{"formula": "HgZn2Be7Te10", "sg": "C2, No. 5", "xc": "r2SCAN+rVV10", "density [g/cm³]": 5.62, "energy above competing phases [meV/atom]": 21, "cohesive energy [eV/atom]": 3.23}
{"formula": "BaSrSiO3(CN2)", "sg": "R3c, No. 161", "xc": "PBE0", "energy of formation [eV per atom]": -2.12}